First-principles data

| Compound | Space group | Functional | ΔEf [eV per atom] | experimental value |
|---|---|---|---|---|
| cubic nickel sulfide (Ni5S8) | F-43m, cubic | r²SCAN | -0.40 | - |
| tetragonal intermetallic Mn3Pd12Al | P4/mmm, tetragonal | r²SCAN | -0.42 | - |
| Pd3Ag4Au | Immm | r²SCAN | -0.05 | - |
| ScInTeO6 | P-31c | r²SCAN | -2.07 | - |
| cubic vanadium gallium germanide (V6GaGe) | Pm-3, cubic | r²SCAN | -0.31 | - |
| tetragonal calcium manganese fluoride (CaMnF4) | P4/nbm, tetragonal | r²SCAN+U | -3.59 | - |
| triclinic C16H38I2N4O2 | P-1, triclinic | r²SCAN+rVV10 | -0.26 | - |
| tetragonal magnesium palladium silicide (Mg2PdSi2) | P4/mbm, tetragonal | r²SCAN | -0.36 | - |
| orthorhombic intermetallic Sc6Ni2In | Immm, orthorhombic | r²SCAN | -0.39 | - |
| triclinic C3H11ClNOP | P-1, triclinic | r²SCAN+rVV10 | -0.48 | - |
| Ca4SbNTe | Cmcm | r²SCAN+rVV10 | -1.48 | - |
| monoclinic rubidium cobalt sulfide (RbCo5S8) | C2/m, monoclinic | r²SCAN | -0.60 | - |
| monoclinic rubidium copper manganese chloride (Rb2Cu2MnCl6) | C2/m, monoclinic | r²SCAN+U+rVV10 | -1.47 | - |
| Cs3Na2YF9 | P-3m1 | r²SCAN | -3.17 | - |
| Li4LaBi2 | P42/mnm | r²SCAN | -0.73 | - |
| tetragonal Ru5W2SiB2 | P4/mbm, tetragonal | r²SCAN | -0.40 | - |
| hexagonal holmium rhodium silicide (Ho2RhSi3) | P63/mmc, hexagonal | r²SCAN | -1.01 | - |
| Ca2CoAlO5 | P1 | r²SCAN+U | -2.76 | - |
| orthorhombic lanthanum indium antimonide (La6In5Sb) | Immm, orthorhombic | r²SCAN | -0.72 | - |
| triclinic MgMn6P6O24 | P1, triclinic | r²SCAN+U | -2.36 | - |
| tetragonal scandium ruthenium germanide (Sc2RuGe) | P4/mmm, tetragonal | r²SCAN | -0.71 | - |
| trigonal MnBPO6H2 | P3221, trigonal | r²SCAN+U | -2.15 | - |
| NiPSe3 | R-3 | r²SCAN+rVV10 | -0.28 | - |
| orthorhombic intermetallic Pd3AuIn | Cmcm, orthorhombic | r²SCAN | -0.33 | - |
| orthorhombic silver oxide (Ag2O) | Cmcm, orthorhombic | r²SCAN | -0.12 | Ag2O (cubic, Pn-3m): formation enthalpy = -31 kJ/mol (298 K) |
| monoclinic Na2InCO7P | P21/m, monoclinic | r²SCAN | -2.09 | - |
| tetragonal intermetallic Sr4CaAu5 | P4/mmm, tetragonal | r²SCAN | -0.77 | - |
| cubic intermetallic CaAu2In | Fm-3m, cubic | r²SCAN | -0.64 | - |
| KLiPbCl6 | P312 | r²SCAN+rVV10 | -1.50 | - |
| rhombohedral Ba5H4S2 | R-3m, rhombohedral | r²SCAN+rVV10 | -1.20 | - |
| monoclinic silver selenide (AgSe) | C2/m, monoclinic | r²SCAN | -0.07 | - |
| monoclinic cesium sodium yttrium bromide (Cs2NaYBr6) | P21/c, monoclinic | r²SCAN+rVV10 | -2.11 | - |